Computed values

We ran r2SCAN on amorphous Fe73Cr16B11 (remark: a learned potential made the glass) and found that its isochoric specific heat capacity from harmonic phonons at 100 K is 0.248 kJ/(kg K), its isochoric specific heat capacity from harmonic phonons at 150 K is 0.341 kJ/(kg K), its isochoric specific heat capacity from harmonic phonons at 200 K is 0.392 kJ/(kg K), its isochoric specific heat capacity from harmonic phonons at 250 K is 0.422 kJ/(kg K), its isochoric specific heat capacity from harmonic phonons at 300 K is 0.441 kJ/(kg K) and its isochoric specific heat capacity from harmonic phonons at 400 K is 0.462 kJ/(kg K).